F_O in amorphous In-Ga oxide (In:Ga = 1:2), oxygen position formerly bound to gallium (1.83 Å) and indium (2.06, 2.15 Å), electron chemical potential at the CBM, atomic references ½F2 and ½O2 by HISS (remark: a learned potential made the glass; not checked against measurements; one site in one model; it settled at another place or with other bonds; includes a lasting rearrangement of the glass) → formation energy (charge +1) 0.21 eV
the reaction HCOOH* → CHOH* + O* on Ru(0001) precovered with 4.9 C2H5 per nm², 1.02 nm² cell by RPBE//rev-vdW-DF2 (remark: the layer rearranges into a higher form than its reference, and a lower one may exist; an adsorbed state may be short-lived; the layer has a lower arrangement that the search missed; the barrier may be too high, as the path starts above the reactants' lowest state; the search may have missed a lower arrangement of the layer) → reverse activation barrier from the separately adsorbed products 1.32 eV
bromellite (beryllium oxide), Nb at the Be position (Nb_Be), each chemical potential set to the energy per atom of the pure element by r2SCAN with HSE06 band edges (remark: not converged with the cell's size; not checked against measurements) → formation energy with Fermi level in mid gap 7.08 eV, most stable charge with Fermi level in mid gap 1 e
GaF3(01-12) at its sixfold site, reaction Ga(C2H5)2* + F* + Zn(C2H5)2(g) → Ga(C2H5)3* + ZnF(C2H5)(g) at a top Ga atom (originally bonded to 6 F), 2.01 nm² cell by rev-vdW-DF2//r2SCAN+rVV10 (remark: not checked against measurements; a state may be metastable) → reaction energy of the ligand's uptake -0.17 eV
one Fe interstitial in organosilicate glass (SiCOH) with one CH3 per Si, in charge state -1, EF = (E_VBM + E_CBM)/2, averaged over the most favourable site per cell by r²SCAN (remark: not checked against measurements; the glass is a bond-switching model) → solution energy (against bulk Fe) 5.23 eV, solution energy (against a free Fe atom) 0.60 eV
CHCHCHCHCH_ads → CHCHCHCHC_ads + H_ads on silicon-terminated Mo5Si3(110) by r2SCAN+rVV10//rev-vdW-DF2 (remark: the same calculation in rev-vdW-DF2 missed its lab check) → activation barrier from the adsorbed reactant 0.98 eV
perovskite LaLuO3, (111) film at +2% biaxial strain, space group P21/c, pseudocubic axes a ≤ b ≤ c by PBEsol on r2SCAN+rVV10 geometries (remark: not checked against measurements) → mean Born effective charge of La along a 4.30 e, mean Born effective charge of La along b 4.30 e, mean Born effective charge of La along c 3.77 e, mean Born effective charge of Lu along a 3.83 e, mean Born effective charge of Lu along b 3.83 e, mean Born effective charge of Lu along c 3.80 e
dissociation of [In(C2H3N3)2(H2O)4]³⁺ into [In(C2H3N3)2(OH)(H2O)3]²⁺ and H⁺ in water, ligand, in any protonation state: 1,2,4-triazole by PBE0-D3(BJ)/SMD//B3LYP-D4 with no outer waters and a literature proton hydration energy (remark: the same calculation in ωB97M-V/SMD missed its lab check; the method's mean absolute error on like measurements is 4.1 log units) → pKa at 25 °C 1.6